Calculated properties

With finite-field PBEsol, we obtain for those unreacted O-H bonds that were held in place (2 per cell) around the step O-H* + Hf(OiPr)4 → O-Hf(OiPr)3* + iPrOH on hydroxylated α-cristobalite SiO2(101) (single silanols, 4.9 OH/nm²) (lateral cell size 1.6 nm²) (remark: not checked against measurements; another conformer than in r2SCAN+rVV10; the product may have lower forms; each bond is taken as a local mode) a ΣI_IR of their stretches (after the step, E ∥ surface normal) of 22 km/mol.